Within r2SCAN, the (100) surface of defect chalcopyrite HgGa2S4 (space group I-4) is found to have an ionisation energy of 6.59 eV.
Within RPBE, the (10-10) face of Li4CaZn (space group P-6m2, no. 187) is found to have a ΔE_N (RPBE) of -1.09 eV.
Ni replacing Cu in CuMg3AlTe5 (space group C222, no. 21) was studied in the study of a defect (r²SCAN+rVV10, along one configuration coordinate), where its defect electron-phonon coupling strength (Huang-Rhys S) equals 5.7 and its width of the acceptor-related luminescence band at room temperature equals 0.23 eV.
Within r2SCAN, Ni3Rh2AgGa4Bi (space group P4/nmm, no. 129) is found to have an E_form of -0.34 eV atom⁻¹.
Mg2TlSn2As5 (space group C2, no. 5) was studied in r2SCAN, where its E_form equals -0.30 eV atom⁻¹.
The (0001) face of SrTa2As2O9 (space group R-3m, no. 166) was studied in r2SCAN, where its surface energy per unit area equals 0.03 J/m².
Dy2Se2S (space group Immm, no. 71) was studied in r²SCAN+rVV10 (remark: 4f moments left out), where its net magnetization equals 0.00 μB per atom.
Within r2SCAN, Ag3Cu4O8 (space group P-1) is found to have a shear modulus μ of 18 GPa and a Young's modulus (Y) of 49 GPa.
Cd3I5 (space group P3m1, no. 156) was studied in r²SCAN+rVV10, where its average volume per atom equals 36.1 A^3/atom.
V2Fe (space group I4/mmm, no. 139) was studied in r2SCAN, where its E_form equals -0.09 eV atom⁻¹.
Within r²SCAN+rVV10, La5RhTe4 (space group R-3m) is found to have a shear modulus μ of 24 GPa and a Young's modulus (Y) of 64 GPa.
Within r²SCANh, Ca2ZnMn2(CN2)5 (space group C2/m) is found to have a calculated electronic band gap of 3.63 eV.
The (100) face of Sr5Cu6O8 (space group Im-3m, no. 229) was studied in r2SCAN (remark: may be polar), where its surface energy per unit area equals 0.76 J/m².
LiSr2IrO6 (space group Cmc21, no. 36) was studied in r2SCAN, where its shear modulus μ equals 35 GPa and its Young's modulus (Y) equals 93 GPa.
Ga2Al7As9 (space group P63cm, no. 185) was studied in HSEsol, where its average volume per atom equals 22.5 A^3/atom.
RbKPdTeO5 (space group P21/m, no. 11) was studied in HSE06, where its calculated direct gap E_g^dir equals 3.54 eV.
Within r²SCAN+rVV10, the (010) surface of Cs2Rb2PdTe2Cl2 (space group Cmmm) is found to have a surface energy per unit area of 0.40 J/m².
Nb2Ge (space group P-62m, no. 189) was studied in r2SCAN, where its average volume per atom equals 17.1 A^3/atom.
The (3-2-12) face of Sc7O3N4 (space group R3, no. 146) was studied in r2SCAN, where its surface energy per unit area equals 1.41 J/m².
Pd4Al3Ge (space group Im-3m, no. 229) was studied in r2SCAN, where its net magnetization equals 0.00 μB per atom.
Within r2SCAN, the (30-2) face of Zr8C5O4 (space group C2/m, no. 12) is found to have an electron work function of 2.71 eV.
Tl2Hf4N3 (space group R-3m) was studied in r2SCAN, where its shear modulus μ equals 81 GPa and its Young's modulus (Y) equals 204 GPa.
Within r2SCAN, KPd2 (space group P63/mmc, no. 194) is found to have a shear modulus μ of 31 GPa and a Young's modulus (Y) of 82 GPa.
Within HSE06, CaScAl3O7 (space group P21/c, no. 14) is found to have an average volume per atom of 13.5 A^3/atom.
Within r2SCAN, MgTi3N (space group Pm-3m) is found to have an average volume per atom of 14.6 A^3/atom.
Within r2SCAN, NdYb2Ag2 (space group P4/mbm) (remark: 4f moments left out) is found to have a net magnetization of 0.00 μB per atom.
HfTi5C3 (space group C2/m, no. 12) was studied in r2SCAN, where its average volume per atom equals 13.7 A^3/atom.
Within r2SCAN, Nb12InSnSi4C6 (space group P-6, no. 174) is found to have an average volume per atom of 14.6 A^3/atom.
Ta32Se5S8 (space group Imm2) was studied in r²SCAN+rVV10, where its incompressibility equals 110 GPa.
Within r²SCAN+rVV10, GeSb3Te6 (space group R-3m, no. 166) is found to have a shear modulus μ of 14 GPa and a Young's modulus (Y) of 37 GPa.
La6TeO12 (space group R-3, no. 148) was studied in r2SCAN, where its E_form equals -3.27 eV atom⁻¹.
Within PBEsol, AcSc7In8F48 (space group R-3, no. 148) is found to have an incompressibility of 16 GPa.